compound; space group; method; reflectance at a wavelength of 450 nm [%]; reflectance at a wavelength of 550 nm [%]; reflectance at a wavelength of 633 nm [%]; reflectance at a wavelength of 650 nm [%]
tetragonal neodymium gold silicide NdAu2Si2; I4/mmm, No. 139; r2SCAN; 50; 49; 49; 50
CuNi5Te8; F-43m; r2SCAN; 49; 56; 56; 56
tetragonal tungsten gallium silicide W2GaSi3; P4mm, No. 99; r2SCAN; 47; 45; 40; 39
monoclinic holmium nickel boride HoNi2B2; C2/c, No. 15; r2SCAN; 45; 52; 51; 53
hexagonal Sc-Mg-Pd compound Sc3Mg3Pd2; P-62m, No. 189; r2SCAN; 51; 61; 66; 66
Ca4SbTe3; Pm-3m; r2SCAN+rVV10; 24; 16; 12; 12
orthorhombic La-Ru-Ga compound La5RuGa2; Pbam, No. 55; r2SCAN; 54; 56; 57; 57
tetragonal Sr-Au-Ga compound SrAu4Ga4; P4_2/nmc, No. 137; r2SCAN; 64; 67; 68; 68
orthorhombic Mg-Rh-In compound Mg2RhIn3; Pmma, No. 51; r2SCAN; 62; 65; 64; 64
monoclinic Ag-Ga-Al compound AgGaAl; C2/m, No. 12; r2SCAN; 77; 73; 73; 73
monoclinic Cu-In compound CuIn2; C2/c, No. 15; r2SCAN; 81; 82; 79; 78
Y2AgGe; Amm2; r2SCAN; 38; 46; 51; 51
HfTiZn; I4mm; r2SCAN; 54; 57; 56; 54
Sc2Zn5Ga; Cmcm; r2SCAN; 43; 51; 60; 62
trigonal La-Mg-Rh-Ga compound LaMgRh2Ga2; P-3m1, No. 164; r2SCAN; 47; 51; 59; 61
tetragonal Pd7InAs2Te2; I4/mmm, No. 139; r2SCAN; 62; 69; 68; 68
Pd6AgBi2; C2/m; r2SCAN; 51; 55; 58; 58
orthorhombic Sr-Ni-Ir compound Sr2NiIr2; Immm, No. 71; r2SCAN; 47; 47; 51; 52
tetragonal Sr-Rh-Zn compound SrRhZn; P4/nmm, No. 129; r2SCAN; 49; 48; 40; 40
orthorhombic Mg-Zn-Bi compound Mg14ZnBi; Amm2, No. 38; r2SCAN; 87; 86; 86; 86
orthorhombic Y3MgRhIr2Sn2; Amm2, No. 38; r2SCAN; 51; 48; 48; 50
cubic magnesium indium selenide MgIn5Se8; F-43m, No. 216; r2SCAN+rVV10; 28; 23; 20; 19
monoclinic Sn6As2Te3S; C2/m, No. 12; r2SCAN+rVV10; 70; 73; 73; 72
BaIr3Ge2; P6/mmm; r2SCAN; 49; 64; 60; 60